DFT results

| crystal | case | method | remark | length of the new Ga-P bond in the product [Å] | length of the new Ga-H bond in the product [Å] |
|---|---|---|---|---|---|
| H:In0.5Ga0.5P(001)-2×2 | reaction GaCH3(g) + H* → GaH(CH3)* (insertion in a surface bond) at a surface P atom, a single H on every dimer, surface cell of 1.28 nm² | r²SCAN+rVV10 | one random arrangement of the alloy | 2.42 | 1.54 |